Formula	Symmetry	Case	experiment	Method	Remark	Result
CsLuTi2O6	Amm2	-	-	r2SCAN meta-GGA	-	volume per atom 12.8 Å³ per atom
AlB2-type hafnium diboride	-	+3% strain applied along the [0001] axis	unstrained HfB2 (P6/mmm): band gap 0 eV (a metal, no gap)	WC	-	calculated band gap 0.00 eV
CdHgTe2	P3m1	-	-	DFT (PBE)	-	K_0 34 GPa
Pd3Ag3Sn2	No. 25	-	-	SCAN	-	N(E) within ~0.2 eV of E_F 0.379 states/eV per atom
RhCo	No. 123	-	-	DFT (PBEsol)	-	mass per unit volume 11.23 g/cm^3; mean NN distance 2.553 Å
Ti3VSi2Ge2	No. 47	under 8 GPa	-	DFT (PBE)	-	lowest optical phonon frequency at Γ (imaginary shown as negative) 71.04 cm⁻¹
ordered GaAs0.25Sb0.75	No. 215	-	-	r2SCAN meta-GGA	-	Voigt–Reuss–Hill shear modulus 36.77 GPa; polycrystalline Young's modulus (Hill) 90.78 GPa; elastic stiffness constant C11 91.94 GPa; elastic stiffness constant C12 39.41 GPa; elastic stiffness constant C44 46.08 GPa
FeGa4	Im-3m	-	-	DFT (PBEsol)	doubtful	mass per unit volume 6.697 g/cm^3; mean NN distance 2.380 Å; unit cell dimension a 5.496 Å; average of the 8 shortest interatomic distances from the Fe site 2.380 Å
V2WMoS8	No. 187	-	-	PBE+D3(BJ)	-	volume per atom 16.9 Å³ per atom
BiTiO3	R3m	-	-	DFT (PBEsol)	-	formation energy -2.11 eV per atom
LiAuO	No. 139	-	-	PBE+D3	-	harmonic average of the effective mass of holes over crystal directions 1.875 m_e; Voigt–Reuss–Hill shear modulus 24.20 GPa; polycrystalline Young's modulus (Hill) 65.98 GPa; elastic stiffness constant C11 130.5 GPa; elastic stiffness constant C12 89.33 GPa
Cs3Cl2Br	No. 71	-	-	DFT (PBE)	-	mass per unit volume 3.281 g/cm^3; mean NN distance 3.545 Å; unit cell dimension a 5.071 Å; cell length b 7.198 Å; cell parameter along the c axis 15.24 Å; average of the 6 shortest interatomic distances from the Cs site 3.593 Å
AuZn	No. 221	in the CuZn lattice	-	RPBE	-	K_0 287 GPa
R8 germanium	No. 148	-	-	r2SCAN meta-GGA	-	N(E) within ~0.2 eV of E_F 0.083 states/eV per atom
Y2Al3B3N8	Pm	on the lattice of In2Al3B3N8	-	r2SCAN meta-GGA	-	calculated direct band gap 1.706 eV
CsNaNiF4	I4mm	-	-	DFT (PBEsol)	-	largest atomic spin magnetic moment 1.705 μB